Simulation summary

SrZrPd2 [No. 123], biaxial ε_∥ = -1.5%, (001) plane | rSCAN | electronic density of states near the Fermi level (within about 0.2 eV) 0.631 states/eV per atom | ⟨v_F⟩ 4.285 10⁵ m/s
Y2LaSi6 [P6/mmm], on the lattice of Ca2LaSi6 | r2SCAN (remark: doubtful) | electronic density of states near the Fermi level (within about 0.2 eV) 0.550 states/eV per atom
TaWMoP3 [No. 8] | LDA | electronic density of states near the Fermi level (within about 0.2 eV) 0.500 states/eV per atom
YPd3Al2 [P6/mmm] | r2SCAN+SOC | electronic density of states near the Fermi level (within about 0.2 eV) 0.473 states/eV per atom
MnCo2Pb3 [No. 65] | HSEsol | electronic density of states near the Fermi level (within about 0.2 eV) 0.263 states/eV per atom | spin polarisation near the Fermi level 23.94 % | largest atomic spin magnetic moment 4.153 μ_B
ordered Nb2CSe0.5S0.5Te [No. 8], biaxial ε_∥ = +0.5%, (100) plane | vdW-DF-cx | electronic density of states near the Fermi level (within about 0.2 eV) 0.179 states/eV per atom
LuAuGe [No. 186], +2% [1-100] uniaxial strain | PBEsol | electronic density of states near the Fermi level (within about 0.2 eV) 0.186 states/eV per atom | ħω_p (directional average) 1.743 eV | orientationally averaged ρλ figure of merit 80.35 10⁻¹⁶ Ω m² | energy difference ΔE with respect to the unstrained lattice 2.589 meV per atom | uniaxial stress σ (positive in tension) 2.162 GPa
ScPt6Zn [P4/mmm] | HSE06 | electronic density of states near the Fermi level (within about 0.2 eV) 0.593 states/eV per atom
La2CuSi3 [No. 187] | LDA | electronic density of states near the Fermi level (within about 0.2 eV) 0.580 states/eV per atom
YZnIn2 [P4/mmm] | LDA | electronic density of states near the Fermi level (within about 0.2 eV) 0.322 states/eV per atom | ⟨v_F⟩ 8.510 10⁵ m/s
ordered Ba0.5Sr0.5CdZn [No. 164], using the BaSrAg2Zn2 cell parameters | HSE06 (remark: doubtful) | electronic density of states near the Fermi level (within about 0.2 eV) 0.736 states/eV per atom
AgSbSn [No. 38] | r2SCAN+SOC | electronic density of states near the Fermi level (within about 0.2 eV) 0.374 states/eV per atom | ⟨v_F⟩ 9.587 10⁵ m/s
Hf2NbPt [No. 225] | r2SCAN | electronic density of states near the Fermi level (within about 0.2 eV) 1.092 states/eV per atom | ⟨v_F⟩ 2.891 10⁵ m/s | ħω_p (directional average) 4.644 eV | orientationally averaged ρλ figure of merit 9.303 10⁻¹⁶ Ω m²
CaMgYWO6 [No. 8] | PBEsol | electronic density of states near the Fermi level (within about 0.2 eV) 0.485 states/eV per atom | G_VRH 66.24 GPa | Young's modulus E in the Hill approximation 174.5 GPa | VRH Poisson's ratio 0.317 | longitudinal acoustic velocity (polycrystalline average) 6.523 km/s | transverse sound velocity v_t of the polycrystalline aggregate 3.374 km/s
Zr4AuIn3 [No. 123] | r2SCAN | electronic density of states near the Fermi level (within about 0.2 eV) 0.595 states/eV per atom
AgAl4 [No. 166] | vdW-DF2 | electronic density of states near the Fermi level (within about 0.2 eV) 0.319 states/eV per atom
TaTi4C5 [No. 87] | HSE06 | electronic density of states near the Fermi level (within about 0.2 eV) 0.154 states/eV per atom
SrPdCu2 [R-3m] | sX-LDA (remark: doubtful) | electronic density of states near the Fermi level (within about 0.2 eV) 0.334 states/eV per atom
AlPN2 [No. 115], using the AlBN2 cell parameters | PBEsol | electronic density of states near the Fermi level (within about 0.2 eV) 0.352 states/eV per atom | ⟨v_F⟩ 5.925 10⁵ m/s
AlB2-type ScZn2, biaxial ε_∥ = -3%, (0001) plane | r2SCAN | electronic density of states near the Fermi level (within about 0.2 eV) 0.547 states/eV per atom | ⟨v_F⟩ 5.437 10⁵ m/s | energy difference ΔE with respect to the unstrained lattice 21.64 meV per atom | average in-plane stress (σ_xx + σ_yy)/2 (tensile > 0) -7.161 GPa
In2SSeTe [No. 11] | LDA | electronic density of states near the Fermi level (within about 0.2 eV) 0.090 states/eV per atom
ordered SrRhGe0.5Si0.5 [No. 99] | PBEsol | electronic density of states near the Fermi level (within about 0.2 eV) 0.552 states/eV per atom | G_VRH 31.11 GPa | Young's modulus E in the Hill approximation 73.09 GPa | elastic tensor component C11 130.9 GPa | elastic tensor component C12 48.03 GPa | elastic tensor component C13 20.46 GPa
YCu4Al2 [No. 139] | LDA | electronic density of states near the Fermi level (within about 0.2 eV) 0.386 states/eV per atom
ordered PdIn0.5Ga0.5 [No. 225] | rev-vdW-DF2 | electronic density of states near the Fermi level (within about 0.2 eV) 0.348 states/eV per atom | ⟨v_F⟩ 8.932 10⁵ m/s
Sn2SiGe3 [P3m1] | TPSS | electronic density of states near the Fermi level (within about 0.2 eV) 0.055 states/eV per atom
Sn4Si3C [No. 156], biaxial ε_∥ = +1.5%, (0001) plane | GAM | electronic density of states near the Fermi level (within about 0.2 eV) 0.085 states/eV per atom | energy difference ΔE with respect to the unstrained lattice 4.458 meV per atom | average in-plane stress (σ_xx + σ_yy)/2 (tensile > 0) 2.022 GPa
Ga3B2P3Sb2 [No. 160], under biaxial strain of +1% in the (0001) plane, other dimensions fixed | optB86b-vdW | electronic density of states near the Fermi level (within about 0.2 eV) 0.109 states/eV per atom
HfNbN2 [No. 194] | PBEsol (remark: doubtful) | electronic density of states near the Fermi level (within about 0.2 eV) 0.483 states/eV per atom
Pb2Si3 [No. 166] | PBEsol | electronic density of states near the Fermi level (within about 0.2 eV) 0.097 states/eV per atom | G_VRH 27.74 GPa | Young's modulus E in the Hill approximation 70.70 GPa | elastic tensor component C11 93.53 GPa | elastic tensor component C12 36.13 GPa | elastic tensor component C13 27.73 GPa
TaWMo4 [Cmmm], -3% biaxial strain in the (010) plane | r2SCAN+SOC | electronic density of states near the Fermi level (within about 0.2 eV) 0.445 states/eV per atom | energy difference ΔE with respect to the unstrained lattice 50.81 meV per atom | average in-plane stress (σ_xx + σ_yy)/2 (tensile > 0) -17.45 GPa
TiNi6In [No. 123] | PBEsol | electronic density of states near the Fermi level (within about 0.2 eV) 0.828 states/eV per atom | G_VRH 85.73 GPa | Young's modulus E in the Hill approximation 224.5 GPa | elastic tensor component C11 264.9 GPa | elastic tensor component C12 163.4 GPa | elastic tensor component C13 162.3 GPa
Mg3Rh2PtIn3 [No. 189] | PBEsol | electronic density of states near the Fermi level (within about 0.2 eV) 0.460 states/eV per atom | G_VRH 43.64 GPa | Young's modulus E in the Hill approximation 115.2 GPa | elastic tensor component C11 180.9 GPa | elastic tensor component C12 87.92 GPa | elastic tensor component C13 79.35 GPa